Compound	Space group	Case	Theory	Remark	Result
TiVGe2Si2	No. 22	point defect Vac_V (q = 0), 36-atom cell	r²SCAN+rVV10+SOC	-	mean density of states in a window of roughly ±0.4 eV centred on EF 0.380 states/eV per atom
NbWSSe3	P3m1	neutral S interstitial, 24-atom cell	PBE+D3(BJ)	-	mean density of states in a window of roughly ±0.4 eV centred on EF 0.297 states/eV per atom
HfZr2CN2	Fmm2	-	PW91	doubtful: the k-mesh, or the interpolation on it, may be too coarse	mean density of states in a window of roughly ±0.4 eV centred on EF 0.247 states/eV per atom
Pb3SiC2	-	B substituting for C (4-fold site) in a sheet, 1 in 8	LDA	-	mean density of states in a window of roughly ±0.4 eV centred on EF 0.289 states/eV per atom
ScB2 (scandium boride)	No. 65	-	PBEsol	-	mean density of states in a window of roughly ±0.4 eV centred on EF 0.294 states/eV per atom; direction-averaged Drude plasma frequency 5.646 eV; directionally averaged resistivity–mean free path product 9.768 10⁻¹⁶ Ω m²
InAl3C3 (indium aluminum carbide)	No. 187	point defect N_C (4-fold site), 16.7% N	PBE+D3	-	mean density of states in a window of roughly ±0.4 eV centred on EF 0.230 states/eV per atom
FeTeS	No. 14	-	LDA	doubtful	mean density of states in a window of roughly ±0.4 eV centred on EF 0.553 states/eV per atom
Ti4AlC2As	No. 187	-	r²SCAN	-	mean density of states in a window of roughly ±0.4 eV centred on EF 0.471 states/eV per atom